Simulation summary

According to HSE06+D3(BJ), Nb2MoS5Se [Cm] (remark: doubtful) has a computed smallest valence-to-conduction band gap at the same k-point of 0.401 eV.

At the PBEsol+DMFT level, tetragonal AuNbTiHf [P4mm] shows a computed energy gap of 0.00 eV.

At the RPA@r²SCAN level, orthorhombic ZnSr₂O₃ [Immm] shows a formation energy from the elements of -2.43 eV/atom.

According to SCAN+rVV10, orthorhombic ordered Mg₀.₇₅Zn₀.₂₅O [Cmmm] has a V/N of 9.3 A^3/atom.

At the r2SCAN meta-GGA level, BeCdSn2SbAs3 [Cm] shows a mean nearest-neighbour (NN) separation for arsenic of 2.274 Å and a mean nearest-neighbour (NN) separation for antimony of 2.450 Å.

According to r2SCAN meta-GGA, orthorhombic SnCuAg₂ [Pmmm] has a formation energy from the elements of 0.11 eV/atom.

According to PET-MAD-S 1.6+D3(BJ) (machine-learned potential), rhombohedral ordered Mg₀.₂₅Hg₀.₂₅Zn₀.₅S [R3m] ((0001)-plane biaxial strain: +2.4%) has a V/N of 22.2 A^3/atom.

According to DFT (PBEsol), monoclinic HfSn₂GeN₄ [Cm] has a min. optical phonon freq. at Γ (imag. as negative) of 79.93 cm-1.

At the r²SCAN+SOC level, tetragonal SnZn₂PtBa [I4mm] shows a V/N of 23.2 A^3/atom.

At the MACE-MPA-0 (machine-learned potential) level, orthorhombic Ti₂HfSiO₈ [Cmm2] (3 GPa) shows a V/N of 10.3 A^3/atom.

According to HSE06 hybrid DFT, PdAgN2 [P63/mmc] has a min. optical phonon freq. at Γ (imag. as negative) of 36.91 cm-1.

At the HSE06 hybrid DFT level, WMo3Ru4 [P-6m2] shows a compression modulus of 322 GPa.